First-principles data

r2SCAN run on PdBaP2 (No. 63) finished: dip position in the reflection spectrum = 400 nm, reflectivity at the bottom of the spectral dip = 31 %
r2SCAN run on AgNiSc2 (No. 123) finished: dip position in the reflection spectrum = 430 nm, reflectivity at the bottom of the spectral dip = 36 %
r2SCAN run on SnAu5Ba6 (No. 71) finished: dip position in the reflection spectrum = 400 nm, reflectivity at the bottom of the spectral dip = 22 %
r2SCAN+rVV10 run on Tl4N2Br5 (No. 12) finished: dip position in the reflection spectrum = 530 nm, reflectivity at the bottom of the spectral dip = 11 %
r2SCAN run on BaSi3 (No. 194) finished: dip position in the reflection spectrum = 460 nm, reflectivity at the bottom of the spectral dip = 46 %
r2SCAN run on Ta2AuS4 (No. 44) finished: dip position in the reflection spectrum = 510 nm, reflectivity at the bottom of the spectral dip = 25 %
r2SCAN run on Hf2Rh3In2 (R-3m) finished: dip position in the reflection spectrum = 410 nm, reflectivity at the bottom of the spectral dip = 40 %
r2SCAN run on Ir3NiY2P4 (No. 115) finished: dip position in the reflection spectrum = 520 nm, reflectivity at the bottom of the spectral dip = 37 %
r2SCAN run on Cu2Ge2AsP3 (C2) finished: dip position in the reflection spectrum = 610 nm, reflectivity at the bottom of the spectral dip = 16 %
r2SCAN run on Ru2AcSi2 (No. 139) finished: dip position in the reflection spectrum = 410 nm, reflectivity at the bottom of the spectral dip = 35 %
r2SCAN run on CoGe2 (No. 64) finished: dip position in the reflection spectrum = 630 nm, reflectivity at the bottom of the spectral dip = 42 %
r2SCAN+U run on PbFeB2O6 (No. 148) finished: dip position in the reflection spectrum = 470 nm, reflectivity at the bottom of the spectral dip = 13 %
r2SCAN run on AuIrSc2 (No. 123) finished: dip position in the reflection spectrum = 440 nm, reflectivity at the bottom of the spectral dip = 32 %
r2SCAN run on Mg5PdGa4 (P4/mmm) finished: dip position in the reflection spectrum = 450 nm, reflectivity at the bottom of the spectral dip = 59 %
r2SCAN+rVV10 run on LaYBi2 (R-3m) finished: dip position in the reflection spectrum = 670 nm, reflectivity at the bottom of the spectral dip = 39 %
r2SCAN run on Sc4Ru3Rh (I4/mmm) finished: dip position in the reflection spectrum = 650 nm, reflectivity at the bottom of the spectral dip = 36 %
r2SCAN run on ZnIr2HfLa (No. 119) finished: dip position in the reflection spectrum = 700 nm, reflectivity at the bottom of the spectral dip = 50 %
r2SCAN+rVV10 run on AgBaSb2 (No. 129) finished: dip position in the reflection spectrum = 540 nm, reflectivity at the bottom of the spectral dip = 23 %
r2SCAN run on Pt5Sc4Ca (No. 123) finished: dip position in the reflection spectrum = 410 nm, reflectivity at the bottom of the spectral dip = 18 %
r2SCAN run on KRhHfS3 (P21/m) finished: dip position in the reflection spectrum = 680 nm, reflectivity at the bottom of the spectral dip = 18 %
r2SCAN run on SnCuTi4C2 (No. 187) finished: dip position in the reflection spectrum = 480 nm, reflectivity at the bottom of the spectral dip = 43 %
r2SCAN run on CaTiIr2Ge (I-4m2) finished: dip position in the reflection spectrum = 670 nm, reflectivity at the bottom of the spectral dip = 39 %
r2SCAN run on Pt3PdHf2 (No. 99) finished: dip position in the reflection spectrum = 510 nm, reflectivity at the bottom of the spectral dip = 37 %
r2SCAN run on ZnPd9Ta2 (No. 123) finished: dip position in the reflection spectrum = 400 nm, reflectivity at the bottom of the spectral dip = 57 %